Within PBEsol+DMFT, a (100)-oriented intermetallic MgTiIrPt surface (I-4m2) (t_film = 4.1 Å) is found to have a calculated band-gap energy of 0.0 eV.
Within r2SCAN+D3(BJ)-ATM, the (11-20) surface of Ca2LaBiO6 (R-3) (9.0 Å film) is found to have a calculated band-gap energy of 1.9 eV.
The (010) surface of ScTa2Ru (Immm) (4.5 Å film) was studied in r2SCAN+SOC, where its electron work function equals 4.1 eV.
The (110) surface of tin platinum germanide (SnPtGe) (F-43m) (t_film = 4.4 Å) was studied in HSE06 (remark: doubtful), where its electron work function equals 4.5 eV.